DFT results

r2SCAN meta-GGA predicts that Na₅CuN₂ (I4/mmm) (uniaxial strain ∥ [001]: +1%, transverse dimensions constant) has a DOS within ~0.2 eV of EF of 0.384 states/eV per atom, an elastic strain energy of 0.854 meV per atom and a uniaxial stress (+ tensile, − compressive) of 1.133 GPa.
SCAN predicts that V₂Pt₃ (Immm) (at p = 6 GPa) has a DOS within ~0.2 eV of EF of 0.754 states/eV per atom.
SOGGA predicts that Co₂PtNi (Amm2) ((100) plane strained biaxially by -1.5%) (remark: doubtful: the average over energy may be far from the value at the Fermi level itself, and can even change the other way) has a DOS within ~0.2 eV of EF of 1.000 states/eV per atom and a spin polarisation near the Fermi level of -66.71 %.
HSE06 hybrid DFT predicts that BiTe (bismuth monotelluride) (P6₃/mmc) (remark: doubtful) has a DOS within ~0.2 eV of EF of 0.913 states/eV per atom.